Computed values

Crystal; Symmetry; Method; Remark; Magnetic moment [μB per atom]
Li2PtSi; F-43m; DFT-r2SCAN; -; 0.0
B2C2Sc; Pmc21; DFT-r2SCAN; -; 0.0
N2ThZr; R-3m; r2SCAN+rVV10; -; 0.0
PbGeBr2Cl2; P21/m; rev-vdW-DF2; -; 0.0
NaSn2S; R-3m; r2SCAN+rVV10; -; 0.0
SnTc2Zr; Fm-3m; DFT-PBE; -; 0.0
Al3CuFe; P3m1; DFT-r2SCAN; -; 0.3
AgAuGa2Te4; I-4; DFT-r2SCAN; -; 0.0
wurtzite CdS; -; optB86b-vdW; -; 0.0
La6InGa; P4/mmm; DFT-PBEsol; -; 0.0
BaRh2Al9; P6/mmm; DFT-r2SCAN; -; 0.0
antiperovskite Ca3OPb; -; DFT-HSE06; -; 0.0
AuBiNa; F-43m; r2SCAN+rVV10; -; 0.0
As2ClGa3S; Pmn21; vdW-DF3-opt2; -; 0.0
ScRhH3; Pnma; DFT-r2SCAN; -; 0.0
BaO6PbZr2; R3; DFT-r2SCAN; -; 0.0
Ge3Ti5; P63/mcm; DFT-r2SCAN; -; 0.0
CaGa2Pt2; I4/mmm; DFT-r2SCAN; -; 0.0
hydrophilite (CaCl2); -; r2SCAN+rVV10; -; 0.0
OsPS; P21/c; DFT-r2SCAN; -; 0.0
Ir2ThZn2; I4/mmm; DFT-r2SCAN; -; 0.0
BaMo3N6; P6322; DFT-r2SCAN; the magnetic order is undecided; 0.2
AlB4Ti; Immm; DFT-r2SCAN; -; 0.0
CClEr; C2/m; r2SCAN+rVV10; 4f moments left out; 0.0